First-principles data

- Ba3IrC3N3 [P6_3/m, no. 176], (0001) slab, 8.6 Å film: PBEsol surface formation energy 0.57 J m-2
- ordered Mg0.5Hg0.5Se [I-42d, no. 122], (110) slab, 6.4 Å film: PBEsol surface formation energy 0.36 J m-2
- TaNb6 [I4/mmm, no. 139], (100) slab, 6.5 Å film: HSE06 (remark: doubtful: it includes the strain energy of another functional's geometry) surface formation energy 2.63 J m-2
- LaRuGe [P4/nmm, no. 129], (100) slab, 4.3 Å film: HISS (remark: doubtful: it includes the strain energy of another functional's geometry) surface formation energy 1.36 J m-2
- FePd5 [Cmmm, no. 65], (010) slab, 17.2 Å film: r²SCAN (remark: doubtful: it includes the strain energy of another functional's geometry) surface formation energy 1.60 J m-2
- SrPtO3 [R-3, no. 148], (11-20) slab, 8.3 Å film: r²SCAN surface formation energy 1.06 J m-2
- Ba2CoN2 [I4/mmm], (001) surface, 19.0 Å film: HSE06 (remark: doubtful: it includes the strain energy of another functional's geometry) surface formation energy 0.13 J m-2
- Ti6CoCu5 [C2/m], (001) surface, 6.3 Å film: r²SCAN (remark: doubtful) surface formation energy 1.86 J m-2
- VMo2CrN4 [P3m1], (11-20) surface, 4.2 Å film: LDA (remark: doubtful: it includes the strain energy of another functional's geometry) surface formation energy 3.17 J m-2
- Mg2AgInSe4 [Cm, no. 8], (010) slab, 6.4 Å film: r²SCAN surface formation energy 0.45 J m-2
- MoAs [P-6m2, no. 187], (11-20) slab, 10.0 Å film: LDA (remark: doubtful: it includes the strain energy of another functional's geometry) surface formation energy 2.23 J m-2
- LaPdHg [P-62m, no. 189], (10-10) slab, 20.0 Å film: SCAN+rVV10 (remark: doubtful: it includes the strain energy of another functional's geometry) surface formation energy 1.27 J m-2
- CoGe [Pnma, no. 62], (100) slab, 5.4 Å film: BEEF-vdW (remark: doubtful: it includes the strain energy of another functional's geometry) surface formation energy 1.95 J m-2
- MgRu2Al3 [P4/mmm, no. 123], (110) slab, 8.7 Å film: r²SCAN surface formation energy 1.83 J m-2
- Li2CaGe [Fm-3m, no. 225], (110) slab, 13.9 Å film: SCAN+rVV10 (remark: doubtful: it includes the strain energy of another functional's geometry) surface formation energy 0.90 J m-2
- Pd7Cu4In [P-1, no. 2], (001) slab, 13.2 Å film: r²SCAN surface formation energy 1.53 J m-2
- Sc4TiAs5 [I4/m, no. 87], (110) slab, 11.9 Å film: vdW-DF-cx (remark: doubtful: it includes the strain energy of another functional's geometry) surface formation energy 1.35 J m-2
- Ba2CuZn [R3m, no. 160], (11-20) slab, 6.7 Å film: HSE06 (remark: doubtful: it includes the strain energy of another functional's geometry) surface formation energy 0.47 J m-2
- Cu2Sb-type MnAlGe [P4/nmm], (100) surface, 9.6 Å film: PBEsol surface formation energy 1.63 J m-2
- UMn4P2 [P42/mnm], (001) surface, 5.4 Å film: PBEsol+SOC (remark: doubtful) surface formation energy 2.83 J m-2
- ordered Ga0.6Al0.4P [Imm2, no. 44], (100) slab, 3.9 Å film: MACE-MPA-0 (machine-learned potential) surface formation energy 0.71 J m-2
- Ca2LaCu [P4mm, no. 99], (110) slab, 7.6 Å film: PBEsol surface formation energy 0.66 J m-2
- Ti2GaN [P63/mmc], (10-10) surface, 5.2 Å film: PET-OMat-S (machine-learned potential) surface formation energy 2.11 J m-2
- ZrPt4Pd [Cmcm, no. 63], (010) slab, 5.9 Å film: HSE06 (remark: doubtful: it includes the strain energy of another functional's geometry) surface formation energy 2.34 J m-2
- TiIrZnGa [F-43m, no. 216], (110) slab, 12.9 Å film: MACE-MPA-0 (machine-learned potential) surface formation energy 1.23 J m-2
- HfMnO4 [P2/c, no. 13], (010) slab, 15.4 Å film: r2SCAN+rVV10 (remark: not the ground state; doubtful: it includes the strain energy of another functional's geometry) surface formation energy 1.38 J m-2
- TaRuRhGe [I-4m2, no. 119], (100) slab, 6.0 Å film: BEEF-vdW (remark: doubtful: it includes the strain energy of another functional's geometry) surface formation energy 2.27 J m-2
- YAsSe [Pnma], (010) surface, 7.7 Å film: vdW-DF (remark: doubtful: it includes the strain energy of another functional's geometry) surface formation energy 0.72 J m-2
- Hf3TaRh2 [P4/mmm, no. 123], (110) slab, 4.6 Å film: PET-MAD-S 1.6 (machine-learned potential) surface formation energy 1.87 J m-2
- CoNi2B [Cmcm, no. 63], (110) slab, 12.9 Å film: MACE-MPA-0 (machine-learned potential) surface formation energy 2.69 J m-2
- KScO2 [P63/mmc], (11-20) surface, 8.0 Å film: PBEsol surface formation energy 1.04 J m-2
- Sr2Bi2O2Se3 [C2/m, no. 12], (010) slab, 8.1 Å film: rev-vdW-DF2 (remark: doubtful: it includes the strain energy of another functional's geometry) surface formation energy 0.67 J m-2